Computed values

Substitutional carbon on the oxygen site neighboring substitutional fluorine on the oxygen site in monoclinic ZrO<sub>2</sub> (charge state -1, at two O sites coordinated by 4 Zr at 2.15–2.27 Å and 3 Zr at 2.05–2.16 Å, respectively) was studied in r2SCAN meta-GGA, where its ⟨q<sub>Bader</sub>⟩ over 3 O atoms at 3.1 Å from the defect centre equals -1.31 e, its net atomic charge from Bader analysis for one Zr atom 3.1 Å from the center of the defect equals 2.51 e, its net atomic charge from Bader analysis for one Zr atom 3.3 Å from the center of the defect equals 2.66 e, its net atomic charge from Bader analysis for one O atom 3.3 Å from the center of the defect equals -1.35 e, its net atomic charge from Bader analysis for one O atom 4.0 Å from the center of the defect equals -1.36 e and its net atomic charge from Bader analysis for one O atom 4.6 Å from the center of the defect equals -1.31 e.
Within r2SCAN meta-GGA, C on O's site next to interstitial H in monoclinic HfO2 (space group P21/c) (charge +1, on the O site with 3 Hf at 2.04 to 2.14 Å) is found to have a net atomic charge from Bader analysis for one O atom 1.7 Å from the center of the defect of -1.18 e, a ⟨q<sub>Bader</sub>⟩ over 2 Hf atoms at 2.4 Å from the defect centre of 2.54 e, a net atomic charge from Bader analysis for one O atom 2.4 Å from the center of the defect of -1.29 e, a net atomic charge from Bader analysis for one Hf atom 2.6 Å from the center of the defect of 2.65 e, a ⟨q<sub>Bader</sub>⟩ over 2 O atoms at 2.6 Å from the defect centre of -1.35 e and a net atomic charge from Bader analysis for one O atom 2.7 Å from the center of the defect of -1.35 e.
Substitutional phosphorus on the silicon site neighboring interstitial oxygen in alpha-quartz SiO<sub>2</sub> (defect charge of +1) was studied in r2SCAN meta-GGA, where its net atomic charge from Bader analysis for one O atom 4.1 Å from the center of the defect equals -1.62 e.
Within r2SCAN on r2SCAN+rVV10 geometries, a surface O atom (bonded to Ti, and to Ti of the adsorbate; accepting an H bond from O; 0.3 Å below the adsorbate-free surface's top heavy atom) beside the adsorbed product of the step O-H* + O-Ti(NMe2)3* → (O)2Ti(NMe2)2* + HNMe2 (earlier: Ti(NMe2)4 binds at O-H and loses NMe2 as HNMe2) on anatase TiO<sub>2</sub>(001) hydroxylated to 4.7 terminal OH groups/nm² (coverage 0.78 × 10¹⁴ cm⁻²) (remark: the real surface's full reconstruction is left out; the product may have lower forms) is found to have a net Bader charge of the oxygen atom in the ground state of -1.17 e and a Bader charge on core-ionised O, counting the hole's positive charge of -0.74 e.
A surface O atom (bonded to 5 Al; 2.2 Å below the adsorbate-free surface's top heavy atom; one of 2 alike) beside reacted ZrCp(NMe2)3 (split into C6H18N3Zr (on Al and O) and C5H5 (on Al)) on pristine (0001) facet of α-phase Al<sub>2</sub>O<sub>3</sub> (coverage 0.73 × 10¹⁴ cm⁻²) was studied in r2SCAN on r2SCAN+rVV10 geometries (remark: other products may be lower), where its net Bader charge of the oxygen atom in the ground state equals -1.70 e, its Bader charge on core-ionised O, counting the hole's positive charge equals -0.99 e and its range of initial-state O 1s core-level shifts among like atoms (max − min) equals 0.27 eV.
Ga on Sn's site next to Ta on Sn's site in rutile SnO2 (space group P42/mnm) (charge 0, atom: O with 1 Ta at 1.93 Å, 1 Sn at 2.08 Å and 1 Ga at 2.16 Å, 1.9 Å from the defect) was studied in r2SCAN meta-GGA, where its net Bader charge on O in the ground state equals -1.24 e and its O Bader charge variation ΔQ with respect to the perfect lattice equals 0.05 e.
Substitutional hafnium on the indium site in InGaZnO<sub>4</sub> (space group P2/m) (Ga and Zn ordered in rows, charge +1, on the In site with 6 O at 2.17 to 2.23 Å, atom: O with 2 Ga at 1.86 to 2.06 Å and 2 Zn at 2.04 Å, 5.0 Å from the defect) was studied in r2SCAN meta-GGA, where its net Bader charge on O in the ground state equals -1.30 e and its O Bader charge variation ΔQ with respect to the perfect lattice equals 0.00 e.
A surface O atom (bonded to 3 Mo, and to In of the adsorbate; level with the adsorbate-free surface's top heavy atom) beside intact adsorbed InMe3 on Mo(110), with half a layer of O in threefold hollows (2×1) (coverage 0.89 per nm²) was studied in r2SCAN on r2SCAN+rVV10 geometries (remark: at best metastable, as a reacted form is lower), where its net Bader charge of the oxygen atom in the ground state equals -1.16 e and its Bader charge on core-ionised O, counting the hole's positive charge equals -0.80 e.
La<sub>2</sub>O<sub>3</sub> (space group P-3m1) (A-type structure) was studied in r2SCAN meta-GGA, where its Bader charge of O (on the site beside 4 La) equals -1.37 e, its Bader charge of La (on the site beside 7 O) equals 2.08 e and its Bader charge of O (on the site beside 6 La and 6 O) equals -1.44 e.
Within r2SCAN meta-GGA, substitutional indium on the zinc site neighboring a zinc vacancy in wurtzite ZnO (space group P6<sub>3</sub>mc) (charge -1, atom: O with 2 Zn at 1.91 Å and 1 In at 1.99 Å, 2.0 Å from the defect) is found to have a net Bader charge on O in the ground state of -1.23 e and an O Bader charge variation ΔQ with respect to the perfect lattice of 0.04 e.
Substitutional silicon on the yttrium site neighboring interstitial oxygen in bixbyite Y<sub>2</sub>O<sub>3</sub> (-1 charge state, on the yttrium site with 6 oxygen neighbors between 2.25 and 2.33 Å) was studied in r2SCAN meta-GGA, where its net atomic charge from Bader analysis for one O atom 1.4 Å from the center of the defect equals -1.55 e, its net atomic charge from Bader analysis for one O atom 1.6 Å from the center of the defect equals -1.58 e, its net atomic charge from Bader analysis for one O atom 1.7 Å from the center of the defect equals -1.58 e, its net atomic charge from Bader analysis for one O atom 1.8 Å from the center of the defect equals -1.59 e, its net atomic charge from Bader analysis for one Y atom 3.0 Å from the center of the defect equals 2.21 e and its ⟨q<sub>Bader</sub>⟩ over 2 Y atoms at 3.1 Å from the defect centre equals 2.21 e.
Within r2SCAN on r2SCAN+rVV10 geometries, an O atom (in C5H9O2; bonded to C, and to Ti of the surface; one of 2 alike) of reacted tBuCOOH (split into C5H9O2 (on Ti) and H (on Ti)) on bare TiN(100) (coverage 0.86 per nm²) (remark: other products may be lower) is found to have a net Bader charge of the oxygen atom in the ground state of -1.25 e, a Bader charge on core-ionised O, counting the hole's positive charge of -0.76 e and a Bader electrons gained by the adsorbate upon core-hole creation (overestimates the charge transfer) of 0.53.